formula & space group & case & functional & remark & result \\
\hline
Lu3Ir3Ga8 & Immm & r2SCAN structure, axes a < b < c & r²SCAN+SOC & - & specific Sharvin conductance, (111) plane 0.371 ×10¹⁵ S/m² \\
amorphous In-Ga-Zn-O (In:Ga:Zn = 2:1:3) & - & O atom (bonded to 1 In, 1 Ga and 2 Zn; 3.76 Å from the defect) at an O vacancy holding two H (charge +2; as one H on metal and a hydroxyl; the missing O was bonded to 1 In and 3 Zn; nearest metals Zn at 1.7 Å, Zn at 2.2 Å, Zn at 2.2 Å, In at 2.5 Å and Zn at 3.0 Å) & r²SCAN & such values missed their lab check; a learned potential made the glass & C_Q (e²qQ/h) of ¹⁷O 1.84 MHz; η (EFG) 0.56 \\
AbC CbA-stacked bilayer HfS$_{2}$ with antiparallel layer orientation & - & -2% in-plane biaxial strain, sites labeled bottom to top, uppercase for anions and lowercase for cations & LDA & not checked against measurements & stacking energy with respect to AbC AcB 48.84 meV per unit cell; distance from the top atomic plane of the lower layer to the bottom atomic plane of the upper layer 3.343 Å \\
gas-phase dissociative ionization e⁻ + PMe2(OSiMe3) → PMe(OSiMe3) + CH3⁺ + 2 e⁻ & - & - & ωB97M-V//ωB97X-D3(BJ) & not checked against measurements & thermodynamic threshold energy at 0 K 12.84 eV \\
Cl substituting for Si at the coincidence interface of tetragonal WSi2(110) with Si-terminated 3C-SiC(111) & - & one solute atom per 0.71 nm², with SiC strained -1.7% and -2.5% to fit a 4:9 surface-cell match at 0.2° rotation & r²SCAN & this method missed its lab check; an idealized interface, with no sites tried inside the SiC; includes a transfer of charge that parted faces wouldn't have & ΔW$_{sep}$ per solute atom (Rice-Wang), solute on the SiC fracture surface, negative for embrittlement -2.62 eV; change in Griffith work of interfacial separation due to the solute, per unit area, solute on the SiC free surface after cleavage -0.59 J m-2 \\
Al at the (114)[1-10] Σ9 STGB of bcc Mo & - & with 1.19 solute atoms per square nanometre & r²SCAN & this method missed its lab check & E$_{seg}$ at the most stable site (reference: most stable site in bulk Mo, negative = bound) -0.46 eV \\
amorphous InGaZnO$_{4}$ with OH (rearranged, 5.2 HF adsorbed per nm²) & - & removal of one surface atom as ZnF2(g), 1.16 nm^2 surface supercell & rev-vdW-DF2//r²SCAN+rVV10 & not checked against measurements; a rebuilt layer, which a real surface needn't reach; an upper bound; one patch of a glass that a learned potential made & lowest-energy removal cost among the sites examined, any ligands taken off the surface 2.90 eV \\
IrAl & Pm-3m & off-center H on Al's site & PBEsol & not checked against measurements & E$_{f}$ − E$_{f}$,min for H sites, Ir-rich limit bounded by zero native defect formation energy 0.00 eV; E$_{f}$ − E$_{f}$,min for H sites, Al-rich limit bounded by zero native defect formation energy 0.10 eV; formation energy above that of the most favorable H site, for chemical potentials at the middle of their allowed range 0.00 eV \\